Computed values

Task: estimate the r2SCAN meta-GGA result for Sb3La on amorphous HfO2 (remark: a learned potential made the glass; this method failed a lab check: effective work function on HfO₂).
Answer: effective work function (EWF) 3.752 eV

Task: estimate the r2SCAN+rVV10 with HSE06 band edges result for I4/mmm WSi2(001) on C2/m Y2Si2O7(110) (remark: this method failed a lab check: a barrier's change between two metals on one substrate).
Answer: electron barrier height 1.59 eV and hole barrier height 5.03 eV

Task: estimate the r2SCAN+rVV10 result for Ia-3 Y2O3(110) on Fm-3m PbS(110).
Answer: work of interfacial separation 0.81 J/m2, shortest film–substrate distance 2.25 angstrom and interface dipole Δ -1.03 eV

Task: estimate the r2SCAN+rVV10 with dielectric-dependent hybrid r2SCAN band edges result for CuInTe₂(110) (I-42d) on CdSe(110) (F-43m) (remark: this method missed its lab check).
Answer: conduction-band offset (CuInTe₂ minus CdSe) 0.37 eV

Task: estimate the r2SCAN+rVV10 with HSE06 band edges result for Mg₂Si(111) (Fm-3m) on ZnSe(110) (F-43m).
Answer: valence-band offset (Mg₂Si minus ZnSe) 1.01 eV and conduction-band offset (Mg₂Si minus ZnSe) -0.79 eV

Task: estimate the r2SCAN meta-GGA result for N_Ge or N_Si substitutional defect at the NiSi₀.₅Ge₀.₅(10-1)/Si₀.₅Ge₀.₅(111) interface (1.88 x 10^14 cm^-2) (remark: another sort of site lies lower; a nearly equal site gives another shift; an idealized interface; this method failed its lab check).
Answer: electron Schottky barrier height 0.27 eV and φ_B,p 0.33 eV

Q: What does r2SCAN+rVV10 give for OsP₂(010) (Pnnm) deposited on InBO₃(10-14) (R-3c)?
A: The work of interfacial separation is 1.07 J/m2, the shortest film–substrate distance is 2.15 angstrom and the interface dipole Δ is -0.75 eV.

Task: estimate the r2SCAN meta-GGA result for largely disordered HfPb on an amorphous ZrO₂ substrate, with 2 interfacial O atoms per nm² (remark: a learned potential made the glass).
Answer: work function of the separated electrode 4.018 eV and unrelaxed work of adhesion 3.390 J/m2